First-principles data

BaAl2Te2Se2 [Cccm]; r²SCAN+rVV10; stiffness matrix element C44: 9.9 GPa; stiffness matrix element C55: 9.5 GPa; stiffness matrix element C66: 23.0 GPa
PaBr2Cl2 [No. 65]; r²SCAN+rVV10; electron DOS effective mass: 31 mₑ; conduction-band effective DOS at 300 K: 4.2e+21 cm⁻³; ΔE to next CB (same spin): 0.02 eV; hole effective mass mh*: 8.4 mₑ; density-of-states mass md* for holes: 14 mₑ; effective density of states for holes at T = 300 K: 1.3e+21 cm⁻³